Simulation summary

Na2SeO4 (No. 63), +1.5% uniaxial strain along [010] / PBEsol / conduction-band effective mass 0.55 m_0
CH7P7O4 (No. 7), -1% biaxial strain in the (100) plane / r2SCAN+D3(BJ)-ATM / conduction-band effective mass 2.60 m_0
SrMoS4 (No. 141) / r2SCAN / conduction-band effective mass 0.59 m_0
LiTaO3 (Pm-3m) / PBEsol (remark: doubtful) / conduction-band effective mass 0.40 m_0
Ca3SiN3 (No. 148) / SCAN / conduction-band effective mass 1.53 m_0
WSe2 (P-6m2) / r2SCAN+rVV10 / conduction-band effective mass 0.53 m_0
Sb2InSe4Cl (C2/m) / PBEsol / conduction-band effective mass 0.22 m_0
gamma-TeO2, +1% uniaxial strain along [001] / PBEsol / conduction-band effective mass 0.59 m_0
Y2GeCl2 (No. 166) / r2SCAN+D3(BJ) / conduction-band effective mass 0.33 m_0
C4H15B11Br6Pb (No. 2) / PBEsol+D3 / conduction-band effective mass 1.07 m_0
Zn5SeTe4 (No. 8), +3% uniaxial strain along [001], other dimensions held / LDA / conduction-band effective mass 0.07 m_0
AlGaN2 (P3m1), +2.4% uniaxial strain along [11-20] / PBEsol / conduction-band effective mass 0.23 m_0
MgHg2ZnTe4 (No. 25), -2% uniaxial strain along [001] / HSE06 / conduction-band effective mass 0.08 m_0
SrPtF6 (Fm-3m), +3% biaxial strain in the (001) plane / GLLB-SC (remark: doubtful) / conduction-band effective mass 2.21 m_0
K5AgO2Se (No. 123), +2% uniaxial strain along [001], other dimensions held / LDA / conduction-band effective mass 0.47 m_0
TlRbLi2TeSe (No. 6), +1.5% biaxial strain in the (001) plane / r2SCAN / conduction-band effective mass 0.58 m_0
P4SeO7 (P-1), at 4 GPa / rev-vdW-DF2 (remark: doubtful) / conduction-band effective mass 0.79 m_0
CoSeCl (No. 12) / HSE06 (remark: doubtful) / conduction-band effective mass 0.82 m_0
Mg2GeO4 (Imma) / PBEsol / conduction-band effective mass 0.35 m_0
Cu2ZnSiO4 (C2/m) / GAM / conduction-band effective mass 0.47 m_0
SrAg2SiTe3Se (P1) / TASK / conduction-band effective mass 0.40 m_0
C4H5N3O2 (No. 1), at 6 GPa / PBEsol+D3(BJ) / conduction-band effective mass 1.99 m_0
W2Mo2Se3Te5 (P3m1), -4.5% biaxial strain in the (0001) plane / r2SCAN+rVV10 / conduction-band effective mass 0.43 m_0
C6H10Br2HgN2S4 (No. 2) / rVV10 / conduction-band effective mass 1.75 m_0
Ga4SiC4 (P63mc), +1.5% biaxial strain in the (0001) plane, other dimensions held / PBEsol / conduction-band effective mass 0.26 m_0
Na3Ag3As2 (No. 166) / r2SCAN / conduction-band effective mass 0.20 m_0
C2HCl5 (Pnma), at 1.5 GPa / LDA / conduction-band effective mass 2.35 m_0
KMgBiI6 (No. 149), +0.5% biaxial strain in the (0001) plane / r2SCAN+rVV10 / conduction-band effective mass 0.89 m_0
SnSiO4 (No. 149), +3% biaxial strain in the (0001) plane / PBEsol / conduction-band effective mass 0.61 m_0
Ca2ScNbO6 (Fm-3m) / MS-PBEl / conduction-band effective mass 0.62 m_0
BN (No. 187), +3% uniaxial strain along [1-100], other dimensions held / GFN1-xTB (tight binding) (remark: doubtful) / conduction-band effective mass 1.39 m_0
ZnAsP (No. 24) / r2SCAN / conduction-band effective mass 0.23 m_0